Simulation summary

Calculations on ScTi2NbO7 in Cmcm (on the lattice of Lu2ScNbO7) with DFT-r2SCAN yield an average nearest-neighbor distance ⟨dNN⟩ of 1.997 Å and a mean Ti-site bond distance (CN = 7) of 2.295 Å.